DFT results

Task: estimate the PET-OMat-S (machine-learned potential) result for NbRuNiAl (I-4m2).
Answer: Voigt–Reuss–Hill shear modulus 58.87 GPa, isotropic Young's modulus in the Voigt–Reuss–Hill (VRH) scheme 160.5 GPa, c11 235.8 GPa, c12 163.8 GPa, c13 180.6 GPa and c33 243.1 GPa

Task: estimate the DFT (PBEsol) result for Sr2TaNO3 (Cmcm).
Answer: Voigt–Reuss–Hill shear modulus 74.95 GPa, isotropic Young's modulus in the Voigt–Reuss–Hill (VRH) scheme 190.3 GPa, Hill-averaged Poisson ratio 0.270, aggregate compressional wave velocity VP 5.907 km/s and transverse elastic wave velocity in the polycrystal 3.317 km/s

Task: estimate the GFN1-xTB (tight binding) result for GaAl2As3 (Immm).
Answer: Voigt–Reuss–Hill shear modulus 29.64 GPa, isotropic Young's modulus in the Voigt–Reuss–Hill (VRH) scheme 79.26 GPa, Hill-averaged Poisson ratio 0.337, aggregate compressional wave velocity VP 4.676 km/s, transverse elastic wave velocity in the polycrystal 2.319 km/s and θD^el 298.5 K

Task: estimate the PET-OMat-S (machine-learned potential) result for KSrSCl (R3m).
Answer: Voigt–Reuss–Hill shear modulus 14.32 GPa, isotropic Young's modulus in the Voigt–Reuss–Hill (VRH) scheme 35.82 GPa, c11 48.53 GPa, c12 14.95 GPa, c13 13.79 GPa and c33 35.70 GPa

Q: What does HSE06+D3(BJ) give for Na2ThBr3Cl3 (P31m)?
A: The Voigt–Reuss–Hill shear modulus is 7.43 GPa, the isotropic Young's modulus in the Voigt–Reuss–Hill (VRH) scheme is 19.06 GPa, the highest Gamma-point phonon wavenumber of the calculated cell is 272.5 cm⁻¹, the E_mix (ref. Na2ThBr6 and Na2ThCl6, both P-31m) is 0.656 meV/atom and the Hill-averaged Poisson ratio is 0.283.

Q: What does PET-MAD-S 1.6 (machine-learned potential) give for Pt4Pb (I4/m)?
A: The Voigt–Reuss–Hill shear modulus is 28.74 GPa, the isotropic Young's modulus in the Voigt–Reuss–Hill (VRH) scheme is 81.62 GPa, the c11 is 205.5 GPa, the c12 is 152.1 GPa, the c13 is 153.5 GPa and the c33 is 202.9 GPa.

Q: What does SevenNet-0 (machine-learned potential) give for Ru4NiPd3P4 (P-43m)?
A: The Voigt–Reuss–Hill shear modulus is 42.35 GPa, the isotropic Young's modulus in the Voigt–Reuss–Hill (VRH) scheme is 119.6 GPa, the highest Gamma-point phonon wavenumber of the calculated cell is 347.4 cm⁻¹, the E_mix (ref. RuPdP and RuNiP, both F-43m) is 1.473 meV/atom, the Hill-averaged Poisson ratio is 0.413 and the aggregate compressional wave velocity VP is 5.729 km/s.

Q: What does DFT (PBEsol) give for ZnTa2N4 (Fd-3m)?
A: The Voigt–Reuss–Hill shear modulus is 121.3 GPa, the isotropic Young's modulus in the Voigt–Reuss–Hill (VRH) scheme is 307.6 GPa, the c11 is 344.3 GPa, the c12 is 159.4 GPa and the c44 is 145.5 GPa.

Q: What does HSE06 hybrid DFT give for BaNiBr6 (R-3m)?
A: The Voigt–Reuss–Hill shear modulus is 5.35 GPa, the isotropic Young's modulus in the Voigt–Reuss–Hill (VRH) scheme is 13.65 GPa, the c11 is 8.69 GPa, the c12 is 4.73 GPa, the c13 is 10.47 GPa and the c33 is 56.52 GPa.

Task: estimate the MACE-MPA-0 (machine-learned potential) result for Na2YScSe4 (P2/m).
Answer: Voigt–Reuss–Hill shear modulus 25.05 GPa, isotropic Young's modulus in the Voigt–Reuss–Hill (VRH) scheme 61.99 GPa, Hill-averaged Poisson ratio 0.238, aggregate compressional wave velocity VP 4.196 km/s, transverse elastic wave velocity in the polycrystal 2.462 km/s and θD^el 278.3 K

Task: estimate the PET-OMat-S (machine-learned potential) result for Mo6AlGe (Pm-3).
Answer: Voigt–Reuss–Hill shear modulus 116.9 GPa, isotropic Young's modulus in the Voigt–Reuss–Hill (VRH) scheme 298.4 GPa, highest Gamma-point phonon wavenumber of the calculated cell 343.3 cm⁻¹, E_mix (ref. Mo3Ge and Mo3Al, both Pm-3n) -14.89 meV/atom, Hill-averaged Poisson ratio 0.276 and aggregate compressional wave velocity VP 6.410 km/s

Q: What does PET-MAD-S 1.6 (machine-learned potential) give for RbZnAs (P4/nmm)?
A: The Voigt–Reuss–Hill shear modulus is 15.89 GPa, the isotropic Young's modulus in the Voigt–Reuss–Hill (VRH) scheme is 38.13 GPa, the c11 is 58.52 GPa, the c12 is 11.80 GPa, the c13 is 11.53 GPa and the c33 is 22.64 GPa.

Task: estimate the PET-OMAD-S (machine-learned potential) result for BaZnBiBr (R-3m).
Answer: Voigt–Reuss–Hill shear modulus 10.07 GPa, isotropic Young's modulus in the Voigt–Reuss–Hill (VRH) scheme 26.77 GPa, c11 52.09 GPa, c12 21.80 GPa, c13 22.03 GPa and c33 23.43 GPa

Q: What does r2SCAN meta-GGA give for Ta3Cr (P4/mmm)?
A: The Voigt–Reuss–Hill shear modulus is 55.33 GPa, the isotropic Young's modulus in the Voigt–Reuss–Hill (VRH) scheme is 152.6 GPa, the c11 is 274.2 GPa, the c12 is 193.7 GPa, the c13 is 164.8 GPa and the c33 is 300.5 GPa.

Task: estimate the PET-MAD-S 1.6 (machine-learned potential) result for MgCdZn3Te5 (Imm2).
Answer: Voigt–Reuss–Hill shear modulus 19.24 GPa, isotropic Young's modulus in the Voigt–Reuss–Hill (VRH) scheme 50.12 GPa, Hill-averaged Poisson ratio 0.303, aggregate compressional wave velocity VP 3.602 km/s, transverse elastic wave velocity in the polycrystal 1.916 km/s and θD^el 203.4 K

Task: estimate the DFT (PBEsol) result for Ga3B3As4Sb2 (P3m1).
Answer: Voigt–Reuss–Hill shear modulus 48.62 GPa, isotropic Young's modulus in the Voigt–Reuss–Hill (VRH) scheme 121.7 GPa, c11 140.8 GPa, c12 47.07 GPa, c13 43.57 GPa and c33 190.2 GPa

Task: estimate the PET-OMAD-S (machine-learned potential) result for MoAsP (C2/m).
Answer: Voigt–Reuss–Hill shear modulus 83.09 GPa, isotropic Young's modulus in the Voigt–Reuss–Hill (VRH) scheme 212.2 GPa, Hill-averaged Poisson ratio 0.277, aggregate compressional wave velocity VP 6.118 km/s, transverse elastic wave velocity in the polycrystal 3.398 km/s and θD^el 451.7 K

Q: What does PET-MAD-S 1.6+D3(BJ) (machine-learned potential) give for PoTe3Se8 (C2)?
A: The Voigt–Reuss–Hill shear modulus is 8.73 GPa, the isotropic Young's modulus in the Voigt–Reuss–Hill (VRH) scheme is 22.58 GPa, the highest Gamma-point phonon wavenumber of the calculated cell is 210.7 cm⁻¹, the E_mix (ref. TeSe2 and PoSe2, both C2) is 3.223 meV/atom and the Hill-averaged Poisson ratio is 0.293.

Task: estimate the PET-MAD-S 1.6 (machine-learned potential) result for Zr6Ti4AgAu (I4/mmm).
Answer: Voigt–Reuss–Hill shear modulus 30.60 GPa, isotropic Young's modulus in the Voigt–Reuss–Hill (VRH) scheme 82.59 GPa, c11 115.2 GPa, c12 76.10 GPa, c13 83.14 GPa and c33 109.1 GPa

Task: estimate the DFT (PBEsol) result for Pb2MgSnSe4 (P2/m).
Answer: Voigt–Reuss–Hill shear modulus 29.07 GPa, isotropic Young's modulus in the Voigt–Reuss–Hill (VRH) scheme 74.36 GPa, Hill-averaged Poisson ratio 0.279, aggregate compressional wave velocity VP 3.684 km/s, transverse elastic wave velocity in the polycrystal 2.039 km/s and θD^el 228.5 K

Task: estimate the PET-OMAD-S (machine-learned potential) result for LaAg4In (Cmmm).
Answer: Voigt–Reuss–Hill shear modulus 27.18 GPa, isotropic Young's modulus in the Voigt–Reuss–Hill (VRH) scheme 73.29 GPa, Hill-averaged Poisson ratio 0.348, aggregate compressional wave velocity VP 3.615 km/s, transverse elastic wave velocity in the polycrystal 1.745 km/s and θD^el 210.9 K

Q: What does MACE-MPA-0 (machine-learned potential) give for NaZnCl3 (R-3)?
A: The Voigt–Reuss–Hill shear modulus is 7.93 GPa, the isotropic Young's modulus in the Voigt–Reuss–Hill (VRH) scheme is 21.78 GPa, the c11 is 49.44 GPa, the c12 is 27.24 GPa, the c13 is 16.76 GPa and the c33 is 41.84 GPa.

Task: estimate the DFT (PBEsol) result for Sn2Ge2S3Se (Cm).
Answer: Voigt–Reuss–Hill shear modulus 26.48 GPa, isotropic Young's modulus in the Voigt–Reuss–Hill (VRH) scheme 66.68 GPa, Hill-averaged Poisson ratio 0.259, aggregate compressional wave velocity VP 3.964 km/s, transverse elastic wave velocity in the polycrystal 2.260 km/s and θD^el 265.6 K

Task: estimate the DFT (PBEsol) result for CaMgTl2BrCl5 (P1).
Answer: Voigt–Reuss–Hill shear modulus 10.58 GPa, isotropic Young's modulus in the Voigt–Reuss–Hill (VRH) scheme 28.48 GPa, highest Gamma-point phonon wavenumber of the calculated cell 285.7 cm⁻¹, E_mix (ref. CaMgTl2Cl6 and CaMgTl2Br6, both R-3) -2.651 meV/atom, Hill-averaged Poisson ratio 0.346 and aggregate compressional wave velocity VP 3.144 km/s